Calculated properties

r2SCAN+U predicts that MoVCrO7 [P-1] has a shortest V–O distance of 1.65 angstrom, a shortest Mo–O distance of 1.70 angstrom and a shortest Cr–O distance of 1.94 angstrom.
r²SCAN gives the Ta2Ca2O7(110) surface [C2/m] (outermost layer O, subsurface O and Ca, from the bulk band edges) an electron affinity (EA) of 2.31 eV.
r2SCAN+U predicts that the FeBa2O4(001) surface [P21/c] (outermost layer Ba, subsurface O) has an outward displacement of the outermost Ba atoms relative to the slab centre of -0.12 angstrom.
r²SCAN predicts that the (11-20) surface of Ag6SiF12 [R-3] (ending in AgF over Ag) has an outward displacement of the outermost F atoms relative to the slab centre of -0.54 angstrom and an outward displacement of the outermost Ag atoms relative to the slab centre of -1.10 angstrom.
r2SCAN with HSE06 band edges gives substitutional terbium on the silver site in maricite-type VMgAgO₄ (remark: further charges may be stable; 4f levels left out) a charge-state transition level (+/2+) referenced to the VBM of 2.50 eV, a charge-state transition level (+/2+) under the CBM of 1.31 eV, a charge-state transition level (0/+) referenced to the VBM of 2.79 eV and a charge-state transition level (0/+) under the CBM of 1.03 eV.
r²SCAN predicts that the Mo3V3Sb2(10-11) surface [R32] (outermost layer a half layer of V, subsurface VMoSb) has an electron work function of 3.98 eV.
r²SCAN gives the Cu3Si(010) surface [Pmmn] (outermost layer a half layer of CuSi, subsurface 2 Cu) a half the trace of the surface stress tensor (tensile positive) of 1.2 N/m.
r2SCAN+rVV10 with HSE06 band edges predicts that Zn5Te4S [Imm2] has a p-type doping limit above the VBM of -0.75 eV and an n-type doping limit below the CBM of 0.34 eV.
r²SCAN predicts that the AlLa3O6(110) surface [Cmc21] (outermost layer O, subsurface La and O, from the bulk band edges) has an electron affinity (EA) of 0.28 eV.
HSE gives a nearest-neighbor B_Ge–B_Ge pair in zinc-blende Si0.5Ge0.5 (ordered alloy) (remark: shallow levels aren't counted) an only stable charge state of -2 e.
r2SCAN with HSE06 band edges predicts that the point defect Co_i in Ge has a number of unpaired spins in charge state +1 of 2 and a number of unpaired spins in charge state 0 of 1.
r2SCAN with HSE06 band edges gives Cl on O's site in LiZn(CO3)(OH) [Pmn21] (site 2a at 0 0.53 0.94, in the growth that favours it most) a charge-state +1 formation energy (EF at the VB maximum) of -1.24 eV and a charge-state -1 formation energy (EF at the VB maximum) of 7.36 eV.
r²SCAN predicts that the HfY4N5(101) surface [I4] (outermost layer Y, subsurface N, Y, N and Hf) has an electron work function of 3.15 eV.
r²SCAN gives a neutral Ge vacancy in MgMnGe [P4/nmm] (Ge-rich) an unrelaxed formation energy E_f of 2.44 eV and a change in total magnetic moment of 0.0 Bohr magnetons.
r²SCAN predicts that the AlI3O9(11-20) surface [P63] (outermost layer O, subsurface IO, a half layer of O, O, 2 I, a half layer of O, O, O and O, from the bulk band edges) has an electron affinity (EA) of 4.53 eV.
HSE predicts that interstitial Ta in TbTaO4 [C2/c] (remark: further charges may be stable; 4f levels left out) has a charge-state transition level (0/+) referenced to the VBM of 4.45 eV, a charge-state transition level (0/+) under the CBM of 1.26 eV, a charge-state transition level (-/0) referenced to the VBM of 4.73 eV and a charge-state transition level (-/0) under the CBM of 0.97 eV.